First-principles data

Formula & Symmetry & Method & Magnetization M [μB per atom] \\
\hline
Ag3 Li2 O6 Pu1 & C2/m, no. 12 & r2SCAN+U & 0.08 \\
Ca6La2Mn7CrO24 & P-1 & r2SCAN+U & 0.47 \\
NaCeAu2P2 & P-3m1 & r²SCAN & 0.17 \\
B2 Ir5 Mg2 Ru1 & P4/mbm, no. 127 & r²SCAN & 0.00 \\
As2 Cu1 Mg1 O7 & P21/c, no. 14 & r²SCAN & 0.00 \\
Co4 Ga5 Pd1 & P4/mmm, no. 123 & r²SCAN & 0.00 \\
K2 Se6 U2 Zr1 & C2/m, no. 12 & r2SCAN+rVV10 & 0.55 \\
Li2EuGeSe3S & Cm & r²SCAN & 0.00 \\